Simulation summary

- GaAs, Os-for-Ga substitution, defect charge of +1: r2SCAN meta-GGA q_Bader(As) averaged over 4 atoms 2.4 Å from the defect center -0.43 e, q_Bader(Ga) averaged over 12 atoms 4.0 Å from the defect center 0.65 e